Crystal & Space group & Method & Remark & Energy of mixing from TaVSi and TiVSi in the P4/nmm structure [meV/atom] \\
\hline
TaTiV2Si2 & P4mm & optB86b-vdW & doubtful: it includes the strain energy of another functional's geometry & -17.04 \\